{"formula": "Au4SnSb3", "sg": "Imm2, orthorhombic", "xc": "GGA-PBEsol", "temperature coefficient of the phonon-limited resistivity at 300 K [% per K]": 0.34}
{"formula": "PbMgTa2O6", "sg": "R3", "case": "wavelength: 633, thickness: 200", "xc": "GGA-PBEsol", "reflectance difference between polarizations at 633 nm [points]": 7}
{"formula": "YScRu2Rh2", "sg": "Imm2", "xc": "r²SCAN", "Allen–Dynes logarithmic average frequency [meV]": 14.9, "intrinsic London penetration depth calculated with r²SCAN [nm]": 57, "coherence length ξ of the defect-free superconductor calculated with the r2SCAN functional [nm]": 150, "r2SCAN superconducting gap anisotropy on the Fermi surface [%]": 58, "λep⟨(ħω)²⟩ with the r²SCAN functional [meV²]": 172}
{"formula": "NaLi3(SO4)2", "sg": "P-3, trigonal", "xc": "r²SCAN", "high-frequency dielectric constant ε∞": 2.39, "minimum optical vibrational frequency [cm^-1]": 66, "top of the phonon spectrum at Γ with the LO–TO correction applied [cm^-1]": 1270, "Pekar factor 1/ε∞ − 1/ε_0": 0.335}
{"formula": "Ba2PaS6", "sg": "I-4m2", "xc": "r²SCAN", "formation energy [eV atom⁻¹]": -1.78}
{"formula": "La2AlSi2", "sg": "Immm, orthorhombic", "xc": "GGA-PBEsol", "average volume per atom [Å³/atom]": 22.7}
{"formula": "AlWO4", "sg": "C2/m, monoclinic", "xc": "r²SCAN", "static dielectric constant": 21.7}
{"formula": "CsCl-type RbCl", "xc": "the static χ⁽²⁾, static, by perturbation theory", "zero-frequency NLO coefficient d for co-polarized fields, maximized over direction [pm/V]": 0.00, "d_powder(ω = 0) [pm/V]": 0.00}
{"formula": "NaCa2Cu3Sb3", "sg": "P-6m2, hexagonal", "xc": "r²SCAN", "mass density [g cm⁻³]": 5.05, "energy relative to the most stable decomposition products [meV per atom]": 24, "atomization energy per atom [eV atom⁻¹]": 3.33, "DOS at EF [per eV per atom]": 0.22}
{"formula": "LuOCl", "sg": "R-3m, rhombohedral", "xc": "r2SCAN+D4", "static dielectric constant": 7.4}
{"formula": "Pd6Tl2B", "sg": "Fm-3m, cubic", "case": "wavelength: 633, thickness: 10", "xc": "GGA-PBEsol", "C*ab": 10, "solar-weighted absorptance of a planar surface [%]": 37, "luminous transmittance in daylight (10 nm film) [%]": 29, "spectral bandwidth of optical hyperbolicity [eV]": 0.00, "reflectance difference between polarizations at 633 nm [points]": 0}
{"formula": "CsMnTe2", "sg": "I-4m2", "xc": "r²SCAN", "average volume per atom [Å³/atom]": 38.0}
{"formula": "In3I2Cl", "sg": "C2/m, monoclinic", "xc": "a fit to the RPA's screening (on r2SCAN's bands)", "screening wave vector [Å⁻¹]": 1.13}
{"formula": "TlAg4Te4", "sg": "C2/m", "xc": "r2SCAN+rVV10, for the best-conducting or the mean polarisation", "remark": "above a zero of ε1 at 2.46 eV that is too damped to count", "energy ħω_pl of the lowest plasma resonance (highest-conductivity or mean polarisation) [eV]": 11.11}
{"formula": "NaZn3ScS5", "sg": "R3m, rhombohedral", "xc": "HSE", "computed Eg [eV]": 2.76}
{"formula": "RbBi2F7", "sg": "Cmm2, orthorhombic", "xc": "r²SCAN", "mass density [g cm⁻³]": 5.86, "energy relative to the most stable decomposition products [meV per atom]": 27, "atomization energy per atom [eV atom⁻¹]": 3.84}